DFT results

Within r2SCAN+rVV10, InBi(001) (P4/nmm) grown on MgCN₂(01-12) (R-3m) is found to have a minimum distance across the interface d_min of 3.41 Å and an interface dipole Δ of -0.232 eV.